Crystal, Symmetry, System, Method, Result
V₈Ga₄BC₃, R3m, biaxially strained by -0.8% in the (0001) plane, v2-sregTM, density of states within about 0.4 eV of the Fermi level 0.505 states/eV per atom
Pt5S3Se6Te, P3m1, "+2.25% biaxial strain in the (0001) plane, other dimensions held", rev-vdW-DF2, "density of states within about 0.4 eV of the Fermi level 0.302 states/eV per atom; energy relative to the unstrained cell 14.13 meV/atom; mean in-plane stress, positive in tension 4.842 GPa"
Mg₄Ag₂Au₄InHg, P2/m, -, r2SCAN meta-GGA, density of states within about 0.4 eV of the Fermi level 0.244 states/eV per atom
C14 TaCo₂, P6₃/mmc, uniaxially strained by +4.5% along [112̄0], TPSS, density of states within about 0.4 eV of the Fermi level 1.450 states/eV per atom
NiPdCu₄Zn₆, I4/mmm, -, HSE06 hybrid DFT, density of states within about 0.4 eV of the Fermi level 0.264 states/eV per atom
MnRh₂Al₄, P4/mmm, with the lattice vectors of MnRh₂Cd₄, vdW-DF2, density of states within about 0.4 eV of the Fermi level 0.545 states/eV per atom; largest spin moment on one atom 3.486 μB
IrRh₅Al₈, P2/m, -, SCAN, density of states within about 0.4 eV of the Fermi level 0.407 states/eV per atom
VCrP, P3̄1m, -, DFT-LDA, density of states within about 0.4 eV of the Fermi level 0.586 states/eV per atom